* CAN-type SiO2 at 480 K and 3 bar, 10% SF6 in N2: the DFT code (rVV10) selectivity factor 886